Calculated properties

We ran r²SCAN on Ca2LaCo4Ga2 in No. 12 and found that its principal EFG component V_zz at the Ca site is 2.71 ×10²¹ V/m², its asymmetry parameter of the electric field gradient at Ca is 0.86, its unsigned quadrupole coupling constant (QCC) of Ca is 2.67 MHz, its highest pure quadrupole resonance frequency of calcium is 0.527 MHz, its principal EFG component V_zz at the La site is -15.6 ×10²¹ V/m² and its asymmetry parameter of the electric field gradient at La is 0.06.